LDA run on Cd2Ta3 [P4/mbm] finished: formation enthalpy = 0.66 eV per atom
PBE run on InAlPAs [R3m] finished: formation enthalpy = -0.36 eV per atom